Calculated properties

crystal	symmetry	system	method	remark	result
LiCaPO4	P63	(11-20) surface	r2SCAN	-	surface energy 0.9 J/m²
rhombohedral Ag7Co7Au6Rh6O26	R-3, rhombohedral	temperature: 300, grain: 50	r2SCAN+U	-	lattice thermal conductivity along c at 300 K by the Boltzmann equation in r2SCAN+U 16.85 W/(m K); share of the lattice thermal conductivity in r2SCAN+U at 300 K that is left in grains of 50 nm 44 %
Os3H	R-3c	(0001) surface	r2SCAN	-	work function 5.1 eV
hexagonal La5Sn3O	P63/mcm, hexagonal	-	r2SCAN+rVV10	-	bulk modulus 63 GPa
rhombohedral Li3Pb2Lu3Te8(0001) slab	R-3m, rhombohedral	-	r2SCAN+rVV10	may be polar	surface energy 0.6 J/m²
pyrite-type PtP2	-	temperature: 600, doping: 21	r2SCAN's bands with HSE06's correction to the gap (with spin-orbit coupling)	-	computed band gap with spin-orbit coupling, negative for an overlap 1.68 eV
tetragonal PbTa2O6	P4/mmm, tetragonal	-	r2SCAN	-	net moment 0.0 μB per atom
tetragonal KIn2O3	I4/mmm, tetragonal	-	r2SCAN	-	volume 18 Å³ per atom
Na4SnGeBr2Cl6	P1	-	G0W0@r2SCAN (with r2SCAN's spin-orbit coupling added)	-	computed least direct gap by G0W0 with spin-orbit coupling 4.69 eV; computed excess of the least direct gap over the band gap by G0W0 with spin-orbit coupling 0.07 eV
Na5InSe4	Pbca	temperature: 300	Boltzmann equation in r2SCAN+rVV10	-	mean width of the phonons, as a share of their frequency, in r2SCAN with dispersion forces at 300 K 2.8 %; share of the lattice thermal conductivity that is tunnelling between modes in r2SCAN with dispersion forces at 300 K 24 %
tetragonal Pd2HfS4	I41/a, tetragonal	-	r2SCAN	-	shear modulus 42 GPa; Young's modulus 113 GPa
rhombohedral CaGa2As2	R-3m, rhombohedral	-	r2SCAN+rVV10	-	volume 23 Å³ per atom